According to PBEsol on HSE06 geometries, Pd on Si's site in diamond cubic Si in Fd-3m (charge -1, spin 1/2, about C1 symmetry, nucleus: Si with 4 Si at 2.34 to 2.36 Å, 3.88 Å from the atom with the most spin) (remark: not the lowest state that a search found; the ground state is unsure) has an integrated spin magnetization in the atom's Voronoi volume of 0.031 electrons.